DFT results

Q: What does r2SCAN give for the 197Au Mössbauer spectrum of Au2Ca8Ga [Cm]?
A: The Au Mössbauer ΔEQ is 0.75 mm/s, the electric field gradient Vzz at Au is 7.03 ×10²¹ V/m² and the electric field gradient asymmetry η at the gold nucleus is 0.24.

Q: What does r2SCAN give for the 197Au Mössbauer spectrum of Au2Pb2Rb [C2/m]?
A: The Au Mössbauer ΔEQ is 3.20 mm/s, the electric field gradient Vzz at Au is 29.9 ×10²¹ V/m² and the electric field gradient asymmetry η at the gold nucleus is 0.25.

Q: What does r2SCAN give for the 193Ir Mössbauer spectrum of La2IrPt [P21/m]?
A: The Ir Mössbauer ΔEQ is 2.35 mm/s, the electric field gradient Vzz at Ir is 13.5 ×10²¹ V/m² and the electric field gradient asymmetry η at the iridium nucleus is 0.89.

Q: What does r2SCAN give for the 197Au Mössbauer spectrum of Au2Ba2PdSr2 [C2/m]?
A: The Au Mössbauer ΔEQ is -0.92 mm/s, the electric field gradient Vzz at Au is -8.66 ×10²¹ V/m² and the electric field gradient asymmetry η at the gold nucleus is 0.05.

Q: What does r2SCAN give for the 197Au Mössbauer spectrum of AuCa3 [Pnma]?
A: The Au Mössbauer ΔEQ is 1.48 mm/s, the electric field gradient Vzz at Au is 12.8 ×10²¹ V/m² and the electric field gradient asymmetry η at the gold nucleus is 0.76.

Q: What does r2SCAN give for the 193Ir Mössbauer spectrum of IrPd2Sc4Zn [R-3m]?
A: The Ir Mössbauer ΔEQ is 0.35 mm/s, the electric field gradient Vzz at Ir is 2.26 ×10²¹ V/m² and the electric field gradient asymmetry η at the iridium nucleus is 0.00.

Q: What does r2SCAN give for the 193Ir Mössbauer spectrum of IrTi2Zn [P4/mmm]?
A: The Ir Mössbauer ΔEQ is 2.46 mm/s, the electric field gradient Vzz at Ir is 16.0 ×10²¹ V/m² and the electric field gradient asymmetry η at the iridium nucleus is 0.00.

Task: estimate the r2SCAN+rVV10 result for the 197Au Mössbauer spectrum of AuBaLaTe3 [Pnma].
Answer: Au Mössbauer ΔEQ -0.69 mm/s, electric field gradient Vzz at Au -6.21 ×10²¹ V/m² and electric field gradient asymmetry η at the gold nucleus 0.51

Q: What does r2SCAN give for the 193Ir Mössbauer spectrum of IrZnZr2 [Amm2]?
A: The Ir Mössbauer ΔEQ is 3.86 mm/s, the electric field gradient Vzz at Ir is 24.1 ×10²¹ V/m² and the electric field gradient asymmetry η at the iridium nucleus is 0.48.

Task: estimate the r2SCAN result for the 197Au Mössbauer spectrum of AuRh2Sn2 [P4/mbm].
Answer: Au Mössbauer ΔEQ 1.86 mm/s, electric field gradient Vzz at Au 17.5 ×10²¹ V/m² and electric field gradient asymmetry η at the gold nucleus 0.00

Q: What does r2SCAN give for the 197Au Mössbauer spectrum of AuCaGa [P-6m2]?
A: The Au Mössbauer ΔEQ is 4.19 mm/s, the electric field gradient Vzz at Au is 39.5 ×10²¹ V/m² and the electric field gradient asymmetry η at the gold nucleus is 0.00.

Task: estimate the r2SCAN result for the 193Ir Mössbauer spectrum of Hf3Co2IrGa3 [P-62m].
Answer: Ir Mössbauer ΔEQ 6.29 mm/s, electric field gradient Vzz at Ir 40.8 ×10²¹ V/m² and electric field gradient asymmetry η at the iridium nucleus 0.00

Task: estimate the r2SCAN result for the 193Ir Mössbauer spectrum of SrIr3Si2 [P6/mmm].
Answer: Ir Mössbauer ΔEQ 1.79 mm/s, electric field gradient Vzz at Ir 11.6 ×10²¹ V/m² and electric field gradient asymmetry η at the iridium nucleus 0.15

Q: What does r2SCAN give for the 193Ir Mössbauer spectrum of IrNi2Sr2 [Immm]?
A: The Ir Mössbauer ΔEQ is -1.47 mm/s, the electric field gradient Vzz at Ir is -9.11 ×10²¹ V/m² and the electric field gradient asymmetry η at the iridium nucleus is 0.53.

Task: estimate the r2SCAN result for the 193Ir Mössbauer spectrum of BaIn3Ir2 [Cmcm].
Answer: Ir Mössbauer ΔEQ -2.83 mm/s, electric field gradient Vzz at Ir -18.4 ×10²¹ V/m² and electric field gradient asymmetry η at the iridium nucleus 0.06

Task: estimate the r2SCAN result for the 193Ir Mössbauer spectrum of BaIrO6Sb [P312].
Answer: Ir Mössbauer ΔEQ -5.42 mm/s, electric field gradient Vzz at Ir -35.1 ×10²¹ V/m² and electric field gradient asymmetry η at the iridium nucleus 0.00

Task: estimate the r2SCAN result for the 193Ir Mössbauer spectrum of CaInIrO6 [P-31c].
Answer: Ir Mössbauer ΔEQ 1.70 mm/s, electric field gradient Vzz at Ir 11.0 ×10²¹ V/m² and electric field gradient asymmetry η at the iridium nucleus 0.00

Q: What does r2SCAN give for the 193Ir Mössbauer spectrum of MgHf2Co2Ir2Al [P-4m2]?
A: The Ir Mössbauer ΔEQ is 0.86 mm/s, the electric field gradient Vzz at Ir is 5.12 ×10²¹ V/m² and the electric field gradient asymmetry η at the iridium nucleus is 0.72.

Q: What does r2SCAN give for the 193Ir Mössbauer spectrum of CoIrLa2Mg4 [Amm2]?
A: The Ir Mössbauer ΔEQ is 5.17 mm/s, the electric field gradient Vzz at Ir is 29.4 ×10²¹ V/m² and the electric field gradient asymmetry η at the iridium nucleus is 0.95.

Task: estimate the r2SCAN result for the 193Ir Mössbauer spectrum of NaMgIrO4 [Imma].
Answer: Ir Mössbauer ΔEQ 1.41 mm/s, electric field gradient Vzz at Ir 8.59 ×10²¹ V/m² and electric field gradient asymmetry η at the iridium nucleus 0.65

Q: What does r2SCAN give for the 193Ir Mössbauer spectrum of V12IrAl3 [Pmmm]?
A: The Ir Mössbauer ΔEQ is -0.31 mm/s, the electric field gradient Vzz at Ir is -1.96 ×10²¹ V/m² and the electric field gradient asymmetry η at the iridium nucleus is 0.25.

Q: What does r2SCAN give for the 193Ir Mössbauer spectrum of Cu3Ga4IrLa2 [P-4m2]?
A: The Ir Mössbauer ΔEQ is -0.31 mm/s, the electric field gradient Vzz at Ir is -2.04 ×10²¹ V/m² and the electric field gradient asymmetry η at the iridium nucleus is 0.00.

Task: estimate the r2SCAN result for the 197Au Mössbauer spectrum of Ag4Au4Cu [I4/mmm].
Answer: Au Mössbauer ΔEQ 0.18 mm/s, electric field gradient Vzz at Au 1.67 ×10²¹ V/m² and electric field gradient asymmetry η at the gold nucleus 0.51

Task: estimate the r2SCAN result for the 197Au Mössbauer spectrum of Au2Ba8RhSn [P2/m].
Answer: Au Mössbauer ΔEQ 0.67 mm/s, electric field gradient Vzz at Au 5.62 ×10²¹ V/m² and electric field gradient asymmetry η at the gold nucleus 0.90

Task: estimate the r2SCAN result for the 193Ir Mössbauer spectrum of CaRhIrSi2 [I-4m2].
Answer: Ir Mössbauer ΔEQ 0.53 mm/s, electric field gradient Vzz at Ir 3.45 ×10²¹ V/m² and electric field gradient asymmetry η at the iridium nucleus 0.00

Task: estimate the r2SCAN result for the 193Ir Mössbauer spectrum of GaIrO4 [P21/c].
Answer: Ir Mössbauer ΔEQ 4.70 mm/s, electric field gradient Vzz at Ir 28.3 ×10²¹ V/m² and electric field gradient asymmetry η at the iridium nucleus 0.69

Task: estimate the r2SCAN result for the 197Au Mössbauer spectrum of AuZn6Zr2 [P-3m1].
Answer: Au Mössbauer ΔEQ 0.84 mm/s, electric field gradient Vzz at Au 7.90 ×10²¹ V/m² and electric field gradient asymmetry η at the gold nucleus 0.00

Task: estimate the r2SCAN result for the 197Au Mössbauer spectrum of AgAu2Ba2 [Immm].
Answer: Au Mössbauer ΔEQ 2.42 mm/s, electric field gradient Vzz at Au 22.8 ×10²¹ V/m² and electric field gradient asymmetry η at the gold nucleus 0.02

Task: estimate the r2SCAN result for the 193Ir Mössbauer spectrum of IrMgO6Pr2 [P21/c].
Answer: Ir Mössbauer ΔEQ -4.44 mm/s, electric field gradient Vzz at Ir -28.7 ×10²¹ V/m² and electric field gradient asymmetry η at the iridium nucleus 0.15

Q: What does r2SCAN+rVV10 give for the 197Au Mössbauer spectrum of AuIn5Se8 [P-42m]?
A: The Au Mössbauer ΔEQ is 0.06 mm/s, the electric field gradient Vzz at Au is 0.55 ×10²¹ V/m² and the electric field gradient asymmetry η at the gold nucleus is 0.00.

Q: What does r2SCAN give for the 193Ir Mössbauer spectrum of Y2TiIr2 [C2/c]?
A: The Ir Mössbauer ΔEQ is -3.87 mm/s, the electric field gradient Vzz at Ir is -23.6 ×10²¹ V/m² and the electric field gradient asymmetry η at the iridium nucleus is 0.62.

Task: estimate the r2SCAN+rVV10 result for the 193Ir Mössbauer spectrum of CuIrTe4 [C2/m].
Answer: Ir Mössbauer ΔEQ 1.07 mm/s, electric field gradient Vzz at Ir 6.93 ×10²¹ V/m² and electric field gradient asymmetry η at the iridium nucleus 0.10